1. V₆Cr₅In in Immm: r²SCAN+rVV10 electronic DOS in a window of about ±0.4 eV centered on the Fermi energy 0.853 states/eV per atom
2. CrPd₁₄Ga in P4/mmm, neutral vacancy on the Pd sublattice (site 1 of 5), 32-atom supercell: HSE12 electronic DOS in a window of about ±0.4 eV centered on the Fermi energy 0.407 states/eV per atom, spin polarisation in the vicinity of the Fermi level 43.19 %, largest local spin magnetic moment μ_spin 3.740 Bohr magnetons
3. PtIn₅(100) surface in P2₁/m, d_slab = 4.2 Å: r²SCAN+SOC electronic DOS in a window of about ±0.4 eV centered on the Fermi energy 0.597 states/eV per atom
4. RhCo₃Al₄ in P4/mmm, Ru dopant on a Rh site, 1-in-4 replacement: DFT-LDA electronic DOS in a window of about ±0.4 eV centered on the Fermi energy 0.426 states/eV per atom
5. Nb2AlC MAX phase in P63/mmc: WC electronic DOS in a window of about ±0.4 eV centered on the Fermi energy 0.372 states/eV per atom
6. WReS2Te2 in Cm: HSE12s electronic DOS in a window of about ±0.4 eV centered on the Fermi energy 0.132 states/eV per atom
7. CaZrCu₂ in P4/mmm, neutral vacancy on the Cu sublattice, 32-atom supercell: r²SCAN+SOC electronic DOS in a window of about ±0.4 eV centered on the Fermi energy 0.782 states/eV per atom
8. 2H-NbS₂, La dopant on a Nb site, 1-in-8 replacement: rVV10 electronic DOS in a window of about ±0.4 eV centered on the Fermi energy 0.638 states/eV per atom
9. HfMoSb in I4/mmm, neutral Hf on the Mo site, 30-atom supercell: r²SCAN-L electronic DOS in a window of about ±0.4 eV centered on the Fermi energy 0.375 states/eV per atom
10. ordered WS₀.₅Te₁.₅ in Pm, Sb dopant on a W site (site 2 of 4), doped with 25% antimony: optB88-vdW electronic DOS in a window of about ±0.4 eV centered on the Fermi energy 0.461 states/eV per atom
11. CsPd₂F₅ in C2/c, neutral vacancy on the F sublattice (site 1 of 2), 32-atom supercell: rev-vdW-DF2 electronic DOS in a window of about ±0.4 eV centered on the Fermi energy 0.348 states/eV per atom
12. AgCu₂GaS₄ in I4̄2m: r²SCAN+SOC electronic DOS in a window of about ±0.4 eV centered on the Fermi energy 0.607 states/eV per atom